Calculated properties

Task: estimate the HSE06 (relaxed in HSE06) result for the nitrogen-on-oxygen substitutional defect in InGaZnO4 (amorphous, low density, 4.75 g/cm³) (Fermi level at E_c, reference states 1/2 N2 and 1/2 O2, first shell of the O site before defect formation: Ga 1.88 Å, Zn 2.01 Å, In 2.26 Å, In 2.45 Å) (remark: a learned potential made the glass; not checked against measurements, and a related check on crystals missed; one site in one model).
Answer: formation energy in charge state +1 4.86 eV, formation energy in charge state 0 4.41 eV and formation energy in charge state -1 3.26 eV

Q: What does scalar-relativistic r2SCAN give for an isolated pair of neutral Si and Ni atoms (lowest electronic state found)?
A: The HOMO eigenvalue at an interatomic distance of 0.5 Å is -5.36 eV, the HOMO eigenvalue at an interatomic distance of 0.6 Å is -5.56 eV, the HOMO eigenvalue at an interatomic distance of 0.7 Å is -4.49 eV, the HOMO eigenvalue at an interatomic distance of 0.8 Å is -5.33 eV, the HOMO eigenvalue at an interatomic distance of 0.9 Å is -4.88 eV and the HOMO eigenvalue at an interatomic distance of 1 Å is -4.53 eV.